PBEsol run on isolated Co adatom on Al(111) with 25% Ta in the top layer (remark: not checked against measurements; a lower route may have been missed; a lower site may have been missed; the adatom is metastable, as it's lower once it enters or rearranges the surface; functionals disagree on its spin; the added element's arrangement is assumed) finished: hopping diffusion barrier in the easiest direction = 0.833 eV, barrier for exchange with a surface atom = 0.736 eV
RPBE run on a single Ru adatom on Pt(111) with a quarter monolayer of C (remark: not checked against measurements; the added element's arrangement is assumed) finished: hopping diffusion barrier in the easiest direction = 1.108 eV
HSE06//r2SCAN+rVV10 run on isolated Pt adatom on H-terminated 4H-SiC(0001) (one H per topmost Si) (remark: the same calculation in r2SCAN+rVV10 missed its lab check on barriers; it has partly or wholly broken a bond of the surface) finished: hopping diffusion barrier in the easiest direction = 0.272 eV
PBEsol run on single C atom adsorbed on Ag(110) (remark: the same calculation in r2SCAN+rVV10 missed its lab check on barriers; the adatom is metastable, as it's lower once it enters or rearranges the surface) finished: hopping diffusion barrier in the easiest direction = 0.224 eV
PBEsol run on single Na atom adsorbed on Pd(111) (remark: the same calculation in r2SCAN+rVV10 missed its lab check on barriers) finished: hopping diffusion barrier in the easiest direction = 0.019 eV
r2SCAN+rVV10 run on single Ni atom adsorbed on Zr(0001) (remark: this method missed its lab check on barriers; the adatom is metastable, as it's lower once it enters or rearranges the surface; the slab's magnetism may be an artefact) finished: hopping diffusion barrier in the easiest direction = 0.209 eV
PBEsol run on isolated Rh adatom on siloxane-terminated α-quartz SiO2(0001) (remark: the same calculation in r2SCAN+rVV10 missed its lab check on barriers; the search for paths was incomplete; the adatom is metastable, as it's lower once it enters or rearranges the surface; it may sink or react before it hops; functionals disagree on its spin) finished: hopping diffusion barrier in the easiest direction = 0.736 eV, hopping diffusion barrier in the second easiest direction = 0.807 eV
PBEsol run on a single Ta adatom on Ir(111) under 3% of biaxial tension (remark: not checked against measurements) finished: hopping diffusion barrier in the easiest direction = 0.596 eV
r2SCAN+rVV10 run on single Pt atom adsorbed on Mg(0001) (remark: this method missed its lab check on barriers; the search for paths was incomplete; the adatom is metastable, as it's lower once it enters or rearranges the surface; a saddle lies slightly off the traced path) finished: hopping diffusion barrier in the easiest direction = 0.198 eV, barrier for exchange with a surface atom = 0.237 eV
r2SCAN+rVV10 run on Mn/Ta(110) (single adatom, 3% biaxial tensile strain) (remark: not checked against measurements) finished: hopping diffusion barrier in the easiest direction = 0.364 eV
RPBE run on single Y atom adsorbed on Cu(100) (remark: the same calculation in r2SCAN+rVV10 missed its lab check on barriers) finished: hopping diffusion barrier in the easiest direction = 0.269 eV
RPBE run on single Sb atom adsorbed on Au(111) (remark: the same calculation in r2SCAN+rVV10 missed its lab check on barriers) finished: hopping diffusion barrier in the easiest direction = 0.184 eV
PBEsol run on isolated Al atom on a MoS2 monolayer under 3% in-plane biaxial tensile strain (remark: the same calculation in r2SCAN+rVV10 missed its lab check on barriers) finished: hopping diffusion barrier in the easiest direction = 0.304 eV
r2SCAN+rVV10 run on single Zr atom adsorbed on Ti(0001) (remark: this method missed its lab check on barriers) finished: hopping diffusion barrier in the easiest direction = 0.138 eV
PBEsol run on a single Ta adatom on Mo(110) under 3% of biaxial compression (remark: not checked against measurements) finished: hopping diffusion barrier in the easiest direction = 0.494 eV
RPBE run on Ga/β-Mo2N(001) (single adatom, clean surface) (remark: the same calculation in r2SCAN+rVV10 missed its lab check on barriers) finished: hopping diffusion barrier in the easiest direction = 0.663 eV